Compound	Space group	Case	Method	Remark	Result
pristine rhodium (111) substrate	-	surface Rh atom (bonded to 9 Rh, and to N of the adsorbate; 0.1 Å above the adsorbate-free surface's top heavy atom; one of 3 alike) beside intact adsorbed N2O, adsorbed at a surface density of 1.01 × 10¹⁴ per cm²	RPBE ΔSCF on r2SCAN+rVV10 geometries	at best metastable, as a reacted form is lower	Rh 3d5/2 binding energy (referenced to the Fermi level, calibrated to one measured line) 307.03 eV; ΔE<sub>B</sub>(Rh 3d5/2) relative to the substrate line -0.19 eV
coincidence interface of Mo(110) with N-terminated wurtzite AlN(000-1)	-	6:5 supercell match, relative rotation 19.5°, with the strain (1.4% and -0.6%) applied to AlN	r2SCAN+rVV10	not checked against measurements; an idealized interface	work of cleavage in Mo, interfacial layer retained at the interface 6.20 J/m²
diamond-cubic Ge	-	H interstitial defect paired with a vacancy, at the measured lattice, charge -3, C3v symmetry, atom: the defect's H, with 1 Ge as neighbours	r²SCAN	the cell may be too small	highest local vibrational mode (LVM) frequency with only this atom allowed to move 2004 1/cm; middle principal Einstein frequency of the atom with the rest of the lattice held fixed 443 1/cm; Einstein wavenumber along the softest principal axis (all other atoms fixed) 436 1/cm
m-ZrO<sub>2</sub>	-	Cr replacing Zr, most stable configuration of each charge state	HSE06	the supercell may bias an open shell's anisotropy; not checked against measurements	rate of change of formation energy with (001) in-plane biaxial tensile strain at charge 0 185 meV/%; strain derivative of the defect formation energy under uniaxial tension along [100], charge state 0 33 meV/%
pristine iridium (111) substrate	-	Si atom (in H3NSi3; bonded to H and N, and to 3 Ir of the surface) of reacted trisilylamine (split into H3NSi3 (on Ir) and 6 × H (on Ir)), adsorbed at a surface density of 0.98 × 10¹⁴ per cm²	r2SCAN on r2SCAN+rVV10 geometries	other products may be lower	Si Bader charge (ground state) 2.30 e; q<sub>Bader</sub>(Si) with the core hole (hole charge included) 1.15 e; gain in QTAIM electron population of the adsorbate due to the core hole (exaggerates the charge transfer) 1.76
cubic HfN	Fm-3m	Ru diffusing interstitially	optB86b-vdW on r2SCAN geometries	not checked against measurements; sensitive to the numerical settings	migration barrier in all three dimensions 0.27 eV; highest saddle-point energy along the Ru diffusion path relative to bulk Ru 9.55 eV; direct interstitial hopping barrier (no intermediate substitutional configuration) 0.24 eV
NiSb3	Im-3	r2SCAN structure	PBEsol + Boltzmann transport with a constant mean free path	not checked against measurements	three-axis average of the transverse orbital MR at a field-mean free path product of 100 T nm 4.2 %; three-axis average of the transverse orbital MR at a field-mean free path product of 1000 T nm 52 %; longitudinal orbital MR (three-axis average, field × mean free path = 100 T nm) 1.5 %; longitudinal orbital MR (three-axis average, field × mean free path = 1000 T nm) 17 %
gaseous Au(PF3)⁻	-	singlet, anion of: (trifluorophosphine)gold	ωB97X-D3(BJ)	-	Hirshfeld charge on Au -0.57 e; net charge on the trifluorophosphine ligand from Hirshfeld population analysis -0.43 e
aqueous cleavage of the Si-Si bond of Si(NH2)3-SiH3 (a cluster model of silicon-rich nitride) by HF	-	with 3 extra explicit water molecules and 1 M etchant, via an associative route	PBE0-D3(BJ)/SMD//B3LYP-D4	this method missed its lab check	ΔG<sub>RC</sub> relative to isolated reactants (T = 25 °C) -1.8 kJ/mol; relative Gibbs energy of TS1 (Si-O formation, 25 °C, separated reactants taken as zero) 24.7 kJ/mol; Gibbs free energy at 25 °C of adduct intermediate Int1 referenced to the infinitely separated reactants -1.8 kJ/mol; ΔG(TS2, 2 H transfers) vs. separated reactants at 25 °C 10.3 kJ/mol; Gibbs free energy of the second intermediate (adduct) relative to the separated reactants at 25 °C -9.1 kJ/mol; free energy at 25 °C of the third activated complex (2 hydrogen transfers) with the separated reactants taken as zero -2.6 kJ/mol
Pd5HgP	P4/mmm	r2SCAN structure	r²SCAN	-	ballistic-limit conductance per cross-sectional area, current crossing the (001) plane 0.559 ×10¹⁵ S/m²; ballistic-limit conductance per cross-sectional area, current crossing the (100) plane 0.500 ×10¹⁵ S/m²; ballistic-limit conductance per cross-sectional area, current crossing the (110) plane 0.540 ×10¹⁵ S/m²; ballistic-limit conductance per cross-sectional area, current crossing the (101) plane 0.532 ×10¹⁵ S/m²; ballistic-limit conductance per cross-sectional area, current crossing the (111) plane 0.541 ×10¹⁵ S/m²
the gas-phase reaction Ni(vtms)(CO)3 → Ni(vtms)(CO)2 + CO	-	vtms: vinyltrimethylsilane	PBE0-D3(BJ)	-	Ni-C bond length to the leaving ligand in the reactant 1.808 Å; Wiberg-Mayer bond order to the leaving group (total) 0.62; k<sub>rel</sub> (relaxed force constant) of the bond undergoing dissociation 205 N/m; sum of Bader atomic charges over the leaving ligand in the reactant -0.16 e; electronic dissociation energy to unrelaxed fragments 147 kJ/mol
the aqueous cleavage of the Si-O bond of Si(OSiH3)2(OCH3)-OSiH3 (a cluster model of SiO2) by F⁻	-	3 further explicit waters, etchant at 1 mol/L, associative path	ωB97M-V/SMD//B3LYP-D4	this method missed its lab check	ΔE‡_elec(gas) contribution to ΔG‡ (25 °C) -63.8 kJ/mol; implicit solvation contribution to the free energy barrier at 25 °C 61.3 kJ/mol; zero-point correction to the Gibbs free energy barrier at 25 °C 13.7 kJ/mol; thermal enthalpy contribution to ΔG‡ at 25 °C -6.0 kJ/mol; −TΔS‡ at 25 °C 73.4 kJ/mol